freestanding (112)-oriented tetragonal HfO2 (P42/nmc) thin film with a thickness of 8 cation layers, indexed on a 3.6 × 3.6 × 5.2 Å cell, with 1 × (O added as a peroxide) on each face per 36 Å² cell by r2SCAN+rVV10 (remark: not checked against measurements) → mean bond length of O bound to 3 cations (at the face with the higher vacuum level) 2.10 Å, mean Bader charge of O bound to 3 cations (at the face with the higher vacuum level) -1.30 e, mean bond length of peroxide O bound to 1 cation (at the face with the higher vacuum level) 1.99 Å, mean Bader charge of peroxide O bound to 1 cation (at the face with the higher vacuum level) -0.62 e
free-standing ZrO2 slab (parent phase: polar orthorhombic Pca21, orientation: (111), cation layers: 8), polar axis c, with 4 H2O taken up on each face and 1 × (H⁺ taken off on the positive face and H⁺ added on the negative face) per 46 Å² cell by r2SCAN+rVV10 (remark: not checked against measurements) → mean bond length of O bound to 3 cations (at the polarization's negative face) 2.13 Å, mean Bader charge of O bound to 3 cations (at the polarization's negative face) -1.32 e, mean bond length of O bound to 4 cations (at the polarization's negative face) 2.18 Å, mean Bader charge of O bound to 4 cations (at the polarization's negative face) -1.34 e, mean bond length of OH bound to 1 cation (at the polarization's negative face) 2.18 Å, mean Bader charge of OH bound to 1 cation (at the polarization's negative face) -0.69 e
a free-standing (001) film of 4 cation layers cut from polar orthorhombic (Pca21) Hf0.5Zr0.5O2, polar axis c, Hf and Zr in alternate planes, with 2 H2O taken up on each face per 26 Å² cell, faces named by its polarization as cut by r2SCAN+rVV10 (remark: not checked against measurements; the film left that phase as it relaxed, and what it became depends on the search) → mean bond length of O bound to 3 cations (at the polarization's negative face) 2.09 Å, mean Bader charge of O bound to 3 cations (at the polarization's negative face) -1.30 e, mean bond length of OH bound to 2 cations (at the polarization's negative face) 2.19 Å, mean Bader charge of OH bound to 2 cations (at the polarization's negative face) -0.70 e
substrate-free (100) film of beta-Ga2O3 (C2/m) made up of 6 cationic layers, indexed on a 12.2 × 3.0 × 5.8 Å cell, 2×1 cell, bare by r2SCAN+rVV10 (remark: not checked against measurements) → mean bond length of O bound to 3 cations (at the surface) 1.95 Å, mean Bader charge of O bound to 3 cations (at the surface) -1.27 e